Computed values

According to PET-MAD-S 1.6+D3(BJ) (machine-learned potential), Na4RaP2 (R-3m) has a compression modulus of 33 GPa.
According to DFT (PBEsol), Sc3YAl8 (P3m1) has a compression modulus of 89 GPa.
According to PET-OMat-S (machine-learned potential), Hg2ZnCdSTe3 (#38) has a compression modulus of 38 GPa.
At the DFT (PBEsol) level, TlAlPAs (P3m1) shows a compression modulus of 63 GPa.